Computed values

According to DFT (r2SCAN), ScPdAu [I4mm, no. 107] has a field gradient Vzz (Au) of -18.0 ×10²¹ V/m², a field gradient's asymmetry (Au) of 0.00, a quadrupole coupling size (Au) of 238 MHz and a highest NQR line (Au) of 119 MHz.